GeS2 [I-42d], +2.4% biaxial strain in the (110) plane | r2SCAN meta-GGA | lowest optical phonon at the zone centre (negative if imaginary): 94.36 cm⁻¹
monoclinic CaK$_{2}$Cl$_{4}$ [C2/m], +1% biaxial strain in the (010) plane | EV93 | mean electronic relative permittivity: 2.411 | long-wavelength refractive index (mean over directions): 1.553